Within DFT-HSE06, near-interface V_O, SiO$_2$ on the polar faces of GaN (interface 1 between GaN (Ga face, (0001)) and amorphous SiO$_2$, 0.7 Å into the SiO$_2$) (remark: one site in one model; one charge is only metastable; this method missed its lab check) is found to have an energy of the 0/-1 transition level relative to the valence-band edge of GaN of 3.36 eV.
Within DFT-HSE06, titanium replacing tantalum (Ti$_\text{Ta}$) in B-Ta$_2$O$_5$ (C2/c) (each chemical potential set to the energy per atom of the pure element) (remark: a hybrid suits this metal reservoir poorly; not checked against measurements) is found to have a formation energy ΔE$_f$ with the Fermi level at the center of the bandgap of 0.80 eV, a most stable charge state with the Fermi level at midgap of -1 e, a formation energy in the -1 charge state with the Fermi level at the valence band maximum of 3.18 eV and a formation energy in the -2 charge state with the Fermi level at the valence band maximum of 7.45 eV.
Al-site In at an a-type TED in AlN (P6$_3$mc) (Burgers vector 1/3⟨11-20⟩, line along [0001], glide plane (1-100), core structure: 4 ring, one defect per 10.0 Å of line) was studied in DFT-r2SCAN, where its nearest-neighbour distance of In in the bulk, charge state 0 equals 2.09 Å, its Löwdin charge of In in the bulk, charge state 0 equals 0.98 e and its ΔV$_{rel}$ (bulk, q = 0) equals 8.9 Å^3.
Within DFT-r2SCAN, interstitial N$_2$ in a-InGaZnO with In:Ga:Zn = 2:1:2 (at a void-edge site hosting molecular N$_2$ at q = 0, one N coordinated to Zn at 2.34 Å, the other not metal-coordinated, E$_F$ = E$_C$, N$_2$ gas reference) (remark: a learned potential made the glass; not checked against measurements; without dispersion; one site in one model) is found to have an energy of formation for charge state 0 of 1.29 eV.